Computed values

r2SCAN run on K2InPu3O12 (C2) finished: closest Pu–O contact distance = 1.89 Å, closest In–O contact distance = 2.10 Å, closest K–O contact distance = 2.91 Å
r2SCAN+U run on Ba4YMo3O12 (Immm) finished: closest Mo–O contact distance = 1.95 Å, closest Y–O contact distance = 2.17 Å, closest Ba–O contact distance = 2.92 Å
r2SCAN run on ZrRhIrCu (Pmmm) finished: closest Ir–Cu contact distance = 2.72 Å, closest Zr–Rh contact distance = 2.72 Å
r2SCAN run on YScCo₂Ga (Imm2, orthorhombic) finished: distance between nearest cobalt atoms = 2.26 Å, closest Co–Ga contact distance = 2.51 Å, closest Y–Co contact distance = 2.78 Å, closest Sc–Co contact distance = 2.82 Å
r2SCAN+rVV10 run on UI₂Cl (Cmcm, orthorhombic) finished: closest U–Cl contact distance = 2.77 Å, closest U–I contact distance = 3.27 Å
r2SCAN run on Na2PmSmS4 (P2/m) finished: closest Sm–S contact distance = 2.81 Å, closest Pm–S contact distance = 2.82 Å, closest Na–S contact distance = 2.94 Å
r2SCAN run on La7Pt2In2 (Imm2) finished: closest La–Pt contact distance = 2.99 Å, closest La–In contact distance = 3.34 Å
r2SCAN run on Ti2VB2 (Immm) finished: distance between nearest boron atoms = 1.78 Å, closest V–B contact distance = 2.20 Å, closest Ti–B contact distance = 2.37 Å
r2SCAN+rVV10 run on Cs₂LiVS₄ (Fddd, orthorhombic) finished: closest V–S contact distance = 2.15 Å, closest Li–S contact distance = 2.37 Å, closest Cs–S contact distance = 3.51 Å
r2SCAN+U+rVV10 run on RbCu2HgCl6 (P-1) finished: closest Cu–Cl contact distance = 2.24 Å, closest Hg–Cl contact distance = 2.30 Å, closest Rb–Cl contact distance = 3.24 Å
r2SCAN+U run on Ni₂FeNbO₆ (R3, rhombohedral) finished: closest Nb–O contact distance = 1.91 Å, closest Fe–O contact distance = 1.93 Å, closest Ni–O contact distance = 2.03 Å
r2SCAN+rVV10 run on Rb₂PbCl₂F₄ (I4/mmm, tetragonal) finished: closest Pb–F contact distance = 2.08 Å, closest Pb–Cl contact distance = 2.50 Å, closest Rb–F contact distance = 2.74 Å